Computed values

We ran HSE06-D3(BJ)//r²SCAN+rVV10 on a neutral Al atom on In's site in clean InP (111)A substrate with the (2×2) surface structure (1.80 nm² cell) (remark: r2SCAN+rVV10 missed its lab check) and found that its ΔE_seg, 5th atomic layer → surface layer (< 0 if favourable) is 0.34 eV and its fifth-to-third atomic layer segregation energy ΔE_seg (negative when energetically favored) is -0.04 eV.
When a neutral Sn atom on Al's site in clean AlN(11-20) slab (1.07 nm² cell) is calculated with r²SCAN+rVV10 (remark: this method missed its lab check; the reference has a trapped carrier, so it depends on that one's depth), the energy change on moving the atom from the fifth atomic layer to the outermost layer, negative if favourable is -3.15 eV, the segregation energy from the fifth atomic layer to the second atomic layer (negative if favourable) is -0.74 eV, the fifth-to-third-layer segregation energy, negative if favourable is -0.60 eV and the segregation energy from the fifth atomic layer to the fourth atomic layer (negative if favourable) is -0.16 eV.